Computed values

formula & space group & case & theory & remark & result \\
\hline
Mn2Ni3Ge & R-3m & Al substituting for Ge, 1 in 4 & DFT-r2SCAN & - & near-Fermi-level density of states (DOS, window half-width ≈ 0.4 eV) 0.534 states/eV per atom; spin polarisation in the vicinity of the Fermi level -21.09 %; net magnetic moment of the simulation cell (spin only) 35.77 μ_B; maximum local spin moment 4.013 μ_B \\
La₃Rh₂In₃ & C2/m & (010)-oriented surface, 11.9 Å film & DFT-PBEsol & - & workfunction 3.48 eV \\
TiCoAl & P6̄2m & - & DFT-PBEsol & - & transverse sound velocity vt of the polycrystalline aggregate 3.398 km s⁻¹; Debye temperature from elastic wave velocities 478.2 K \\
NbW₅Mo₂ & I4/mmm & point defect Sc(Nb), 1 in 4 & r2SCAN+rVV10 & - & substitution energy E_sub 0.91 eV \\
MgZn₂Al₂ & I4/mmm & (100)-oriented surface, 9.7 Å film & DFT-r2SCAN & doubtful & near-Fermi-level density of states (DOS, window half-width ≈ 0.2 eV) 0.363 states/eV per atom \\
La₅Zn₂Sn & I4/mcm & point defect Laᵢ⁰, 32-atom cell & DFT-r2SCAN & - & near-Fermi-level density of states (DOS, window half-width ≈ 0.4 eV) 0.934 states/eV per atom \\
Ti₄Rh₃ & R3̄ & point defect Ti(Rh)⁰, 28-atom cell, Rh-rich & PET-MAD-S 1.6 (machine-learned potential) & - & defect formation enthalpy ΔHf 2.36 eV \\
SrMgPdZn & R3m & point defect K(Sr), 1 in 13 & DFT-PBEsol & - & substitution energy E_sub 1.24 eV \\